Calculated properties

formula & symmetry & theory & formation energy per atom [eV/atom] & observed \\
\hline
orthorhombic indium sesquiselenide (In2Se3) & Pna2_1, No. 33 & r2SCAN+rVV10 & -0.67 & In2Se3 (hexagonal): formation enthalpy -326 kJ/mol, or -0.676 eV/atom \\
ReMn3Al5Si3 & P4mm & r2SCAN & -0.30 & - \\
AlB2-type DyGa2 & - & r2SCAN & -0.77 & - \\
hexagonal CaMg6Zn3 & P6_3mc, No. 186 & r2SCAN & -0.01 & - \\
MoO2Br2 & Cm & r2SCAN & -1.37 & MoO2Br2 (phase not stated): formation enthalpy -150.4 kcal/mol, or -1.304 eV/atom (298 K) \\
Mg2Ni3Ge & P63/mmc & r2SCAN+rVV10 & -0.35 & - \\
Li2Zr3N4 & P-3m1 & r2SCAN & -1.44 & - \\
orthorhombic BeO3Si & Ibam, No. 72 & r2SCAN & -2.99 & - \\